Calculations on sulfur on the tellurium site (S(Te)) (next to 2 Cd and 2 Mg) in ordered Mg0.25Cd0.75Te (Amm2) (site fraction 1/16) with AM05 (remark: doubtful: it includes the strain energy of another functional's geometry) yield a substitutional energy of -0.45 eV. Calculations on bromine on the oxygen site (Br(O)) in delafossite silver gallate (R-3m) (site fraction 1/14) with SevenNet-0 (machine-learned potential) yield a substitutional energy of 2.83 eV. Calculations on scandium on the platinum site (Sc(Pt)) (next to 12 Pt) in Pt7Cu (Fm-3m) (site fraction 1/28) with r2SCAN+rVV10 yield a substitutional energy of -3.81 eV. With DFT-PBEsol, we obtain for Ag substituting for V in rutile VO2 (P42/mnm) (1 in 8) a substitutional energy of 5.77 eV. Calculations on nitrogen on the oxygen site (N(O)) (next to 2 Ge) in YAlGeO5 (Pbam) (site fraction 1/20) with DFT (LDA) (remark: doubtful: it includes the strain energy of another functional's geometry) yield a substitutional energy of 5.43 eV. With DFT-PBEsol, we obtain for aluminum on the cobalt site (Al(Co)) in Co2NiAg (I4/mmm) (site fraction 1/18) a substitutional energy of -1.48 eV. Calculations on Cr substituting for Si in Fe3Si (Fm-3m) (1 in 8) with SevenNet-0 (machine-learned potential) yield a substitutional energy of 1.42 eV. Calculations on gold on the silver site (Au(Ag)) (next to 10 Ag and 2 As) in Ag8As (I4/mmm) (site fraction 1/24) with WC (remark: doubtful: it includes the strain energy of another functional's geometry) yield a substitutional energy of -0.08 eV. With DFT-PBEsol, we obtain for palladium on the platinum site (Pd(Pt)) in MnCo3PtNi3 (Pmm2) (site fraction 1/4) a substitutional energy of 0.45 eV. Calculations on tungsten on the scandium site (W(Sc)) (6-fold site) in Sc2Ir (Fd-3m) (site fraction 1/16) with DFT-PBEsol yield a substitutional energy of 1.06 eV. Calculations on molybdenum on the silver site (Mo(Ag)) in Ag2HgSnSe4 (Pmn21) (site fraction 1/8) with r2SCAN+D3(BJ) (remark: doubtful) yield a substitutional energy of 1.51 eV. Calculations on arsenic on the selenium site (As(Se)) (next to 6 Sn) in SrSn2Se3 (P-3m1) (site fraction 1/12) with DFT-PBEsol yield a substitutional energy of 1.29 eV. With DFT-PBEsol, we obtain for antimony on the selenium site (Sb(Se)) in ordered GeSe0.25Te0.75 (Pm) (site fraction 1/4) a substitutional energy of 0.86 eV. Calculations on chlorine on the sulfur site (Cl(S)) (site 1 of 2) in Zr6B2CS3 (P-1) (site fraction 1/9) with PET-OMat-S (machine-learned potential) yield a substitutional energy of 0.77 eV. With r2SCAN+SOC, we obtain for hafnium on the calcium site (Hf(Ca)) (site 2 of 3) in ordered Sr0.375Ca0.625 (Cmmm) (site fraction 1/20) (remark: doubtful: it includes the strain energy of another functional's geometry) a substitutional energy of 2.62 eV. Calculations on iridium on the antimony site (Ir(Sb)) (5-fold site) in Sb2AsS2 (C2/m) (site fraction 1/12) with vdW-DF2 (remark: doubtful: it includes the strain energy of another functional's geometry) yield a substitutional energy of 0.60 eV. With DFT-r2SCAN, we obtain for tantalum on the titanium site (Ta(Ti)) in ordered Hf0.5Ti0.5Se2 (P2/m) (site fraction 1/4) (remark: doubtful: it includes the strain energy of another functional's geometry) a substitutional energy of 1.23 eV. Calculations on P substituting for N (site 2 of 2) in Hf2Ti3N4 (P-3m1) (1 in 16) with DFT-PBEsol yield a substitutional energy of 3.55 eV. With DFT-PBEsol, we obtain for substitutional Ga on the Tc site in SrTcO3 (C2/m, monoclinic) (site fraction 1/6) (remark: doubtful: the cell isn't fully relaxed) a substitutional energy of 1.61 eV. Calculations on palladium on the platinum site (Pd(Pt)) (6-fold site) in PuPt5 (F-43m) (site fraction 1/20) with BEEF-vdW (remark: not the ground state; doubtful: it includes the strain energy of another functional's geometry) yield a substitutional energy of 0.19 eV. Calculations on germanium on the gallium site (Ge(Ga)) in AuGa2Se4 (P-42m) (site fraction 1/8) with r2SCAN+rVV10 yield a substitutional energy of 0.75 eV. Calculations on Sr substituting for Ca in Ca2AgGa6Sn (C222) (1 in 6) with DFT-HSE06 (remark: doubtful: it includes the strain energy of another functional's geometry) yield a substitutional energy of -0.27 eV. With DFT-HSE06, we obtain for tin on the gallium site (Sn(Ga)) (12-fold site) in IrGa2 (P-62m) (site fraction 1/18) a substitutional energy of 1.12 eV. With DFT-HSE06, we obtain for bismuth on the sulfur site (Bi(S)) (next to 4 Ag and 2 Y) in CaYAgS3 (C2/m) (site fraction 1/18) (remark: doubtful: it includes the strain energy of another functional's geometry) a substitutional energy of 3.06 eV. Calculations on scandium on the zirconium site (Sc(Zr)) (6-fold site) in Zr10FeSb5 (C2) (site fraction 1/20) with SevenNet-l3i5 (machine-learned potential) yield a substitutional energy of -0.01 eV. With DFT-PBEsol, we obtain for sodium on the bismuth site (Na(Bi)) in Bi2Si3O9 (P63/m) (site fraction 1/4) a substitutional energy of 2.27 eV. With DFT-PBEsol, we obtain for germanium on the antimony site (Ge(Sb)) in ScPd6Sb (P4/mmm) (site fraction 1/4) a substitutional energy of 0.16 eV. With DFT-HSE06, we obtain for titanium on the niobium site (Ti(Nb)) in TaNb2Mo3 (P4/mmm) (site fraction 1/8) (remark: doubtful: it includes the strain energy of another functional's geometry) a substitutional energy of 0.36 eV. Calculations on nitrogen on the oxygen site (N(O)) (next to 2 Sc and 1 W) in Sc2WBiO8 (Cmmm) (site fraction 1/16) with DFT-PBEsol yield a substitutional energy of 4.96 eV. With r2SCAN-L, we obtain for lithium on the magnesium site (Li(Mg)) in CaMg2Au2 (I4/mmm) (site fraction 1/10) (remark: doubtful: it includes the strain energy of another functional's geometry) a substitutional energy of -0.03 eV. Calculations on chromium on the vanadium site (Cr(V)) in VAgGa (P4/nmm) (site fraction 1/8) with DFT-HSE06 yield a substitutional energy of 1.34 eV. With r2SCAN+D3(BJ), we obtain for germanium on the selenium site (Ge(Se)) in stannite-type copper cadmium tin selenide (site fraction 1/16) a substitutional energy of 2.26 eV.